Computed values

intermetallic Sr$_5$InGa$_5$ [P$\bar{6}$m2, no. 187], neutral Sr self-interstitial, 33-atom host supercell by GGA-PBEsol => density of states within about 0.4 eV of the Fermi level 0.503 states/eV per atom
ordered Sc$_3$PTe$_{1.5}$S$_{0.5}$ [P$\bar{1}$, no. 2] by HSE => density of states within about 0.4 eV of the Fermi level 0.346 states/eV per atom
lutetium cobalt hydride (LuCoH$_3$) [Cmcm, no. 63], neutral Co vacancy, 30-atom host supercell by r²SCAN => density of states within about 0.4 eV of the Fermi level 0.172 states/eV per atom, spin polarisation near the Fermi level 33.58 %, net spin moment of the cell 5.068 μB, largest spin moment on one atom 1.201 μB
Co2AgSb4 [C2/m] by LDA => density of states within about 0.4 eV of the Fermi level 0.530 states/eV per atom
TiTa3Co7Cu [P3m1], Ni substituting for Co (next to 6 Co), 1 in 21 by r²SCAN (remark: doubtful) => density of states within about 0.4 eV of the Fermi level 1.026 states/eV per atom, spin polarisation near the Fermi level -6.18 %, net spin moment of the cell 30.61 μB, largest spin moment on one atom 1.637 μB
intermetallic SrPt$_3$ [R$\bar{3}$m, no. 166], neutral O interstitial, 36-atom host supercell by GGA-PBEsol => density of states within about 0.4 eV of the Fermi level 0.558 states/eV per atom
niobium boride (Nb$_3$B$_4$) [C2/m, no. 12], Na dopant on a Nb site (12-fold site), on 1 of 15 sublattice sites by r²SCAN => density of states within about 0.4 eV of the Fermi level 0.215 states/eV per atom
intermetallic Hf$_3$Ti$_2$In$_3$ [P6$_3$/mcm, no. 193] by r²SCAN => density of states within about 0.4 eV of the Fermi level 0.946 states/eV per atom
intermetallic Sc$_2$Rh$_4$ZnIn [C2/m, no. 12] by HSE => density of states within about 0.4 eV of the Fermi level 0.259 states/eV per atom
Ta2NbSi2 [P4/mbm], Mn substituting for Nb, 1 in 6 by PBEsol+SOC => density of states within about 0.4 eV of the Fermi level 0.538 states/eV per atom, net spin moment of the cell 3.248 μB, largest spin moment on one atom 2.889 μB, largest orbital moment on one atom, in size 0.132 μB
intermetallic PdInPb [Ima2, no. 46] by OFR2 => density of states within about 0.4 eV of the Fermi level 0.381 states/eV per atom, energy of mixing from PdIn2 and PdPb2 in the I4/mcm structure 1.716 meV/atom
intermetallic ZrRu$_{17}$ [P$\bar{6}$m2, no. 187], two widely spaced dopants by GGA-PBEsol => density of states within about 0.4 eV of the Fermi level 0.883 states/eV per atom
Cu3Au-type PtNi$_3$ by AM05 => density of states within about 0.4 eV of the Fermi level 1.544 states/eV per atom, spin polarisation near the Fermi level -49.23 %, largest spin moment on one atom 0.679 μB
intermetallic Ti$_8$MnWCo$_2$ [C2/m, no. 12] by HSE => density of states within about 0.4 eV of the Fermi level 0.802 states/eV per atom
intermetallic Zr$_5$Zn$_2$Sn [Fmmm, no. 69] by r²SCAN => density of states within about 0.4 eV of the Fermi level 1.257 states/eV per atom
Si5CGe4 [Cm] by HSE => density of states within about 0.4 eV of the Fermi level 0.027 states/eV per atom
intermetallic Sr$_2$Pt$_3$AgAl$_4$ [P$\bar{4}$m2, no. 115], Ca dopant on a Sr site, on 1 of 8 sublattice sites by WC => density of states within about 0.4 eV of the Fermi level 0.530 states/eV per atom
intermetallic Ti$_{10}$Sn$_7$ [P$\bar{3}$1m, no. 162], Sc dopant on a Ti site (14-fold site), on 1 of 20 sublattice sites by GGA-PBEsol => density of states within about 0.4 eV of the Fermi level 0.904 states/eV per atom
Hf4C2AsTe [P-6m2] by r²SCAN => density of states within about 0.4 eV of the Fermi level 0.293 states/eV per atom
ZrMoS$_2$Te$_2$ [P3m1, no. 156], neutral Zr vacancy, 24-atom host supercell by HSE => density of states within about 0.4 eV of the Fermi level 0.205 states/eV per atom
4H hexagonal Ag, substitutional Si (site 1 of 2), on 1 of 36 sublattice sites by HSE => density of states within about 0.4 eV of the Fermi level 0.236 states/eV per atom
cerium aluminum carbide (Ce$_3$AlC) [R$\bar{3}$m, no. 166], Ga dopant on an Al site, on 1 of 7 sublattice sites by r²SCAN => density of states within about 0.4 eV of the Fermi level 1.179 states/eV per atom, spin polarisation near the Fermi level 42.39 %, net spin moment of the cell 15.48 μB, largest spin moment on one atom 0.676 μB
Hf4TaSe5Te5 [P3m1], Bi substituting for Hf (site 4 of 4), 1 in 12 by HISS => density of states within about 0.4 eV of the Fermi level 0.195 states/eV per atom
lanthanum scandium oxide (LaSc$_2$O$_4$) [Fd$\bar{3}$m, no. 227], neutral Sc vacancy, 56-atom host supercell by GGA-PBEsol => density of states within about 0.4 eV of the Fermi level 0.312 states/eV per atom